DFT results

Si2Cl6* → SiCl2SiCl3* + Cl* on Co/Si-terminated CoSi2(110)
functional: RPBE//rev-vdW-DF2
remark: DFT didn't follow the whole path; the reactant is unbound in this method, so this means little
activation barrier from the adsorbed reactant: 0.66 eV

reaction Ir(cod)(Cp)* → Ir(Cp)* + cod* on Ir(111) precovered with 5.6 NH per nm², 1.61 nm² cell, cod: 1,5-cyclooctadiene
functional: r2SCAN+rVV10//rev-vdW-DF2
remark: the same calculation in rev-vdW-DF2 missed its lab check on clean surfaces' barriers; the layer has a lower arrangement that the search missed; the search may have missed a lower arrangement of the layer; DFT didn't follow the whole path
activation barrier from the adsorbed reactant: 2.34 eV
energy of the transition state relative to the gas-phase reactant: 1.07 eV

reaction Ni(tmeda)Cl2* → Ni(CH3N(CH2)CH2CH2N(CH3)CH3)Cl2* + H* on Al/Ni-terminated NiAl(110) precovered with 11.0 H per nm², 1.64 nm² cell, tmeda: tetramethylethylenediamine
functional: RPBE//rev-vdW-DF2
remark: may be bound too weakly, as this method favours another spin
activation barrier from the adsorbed reactant: 2.04 eV
energy of the transition state less that on the clean surface, both relative to the gas: 0.31 eV

reaction Rh(acac)(cod)* → Rh(CH3C(O)CHC(CH2)O)(cod)* + H* on Rh(111) precovered with 4.5 C2H5 per nm², 1.57 nm² cell, acac: acetylacetonate, cod: 1,5-cyclooctadiene
functional: rev-vdW-DF2
remark: this method missed its lab check on clean surfaces' barriers
activation barrier from the adsorbed reactant: 0.96 eV
energy of the transition state relative to the gas-phase reactant: 0.19 eV